Calculated properties

Calculations on a sheet of Hf2S3Te with r2SCAN meta-GGA yield a calculated widest DOS gap near the Fermi level E_F of 0.310 eV and a calculated energy gap between occupied and unoccupied states of 0.310 eV.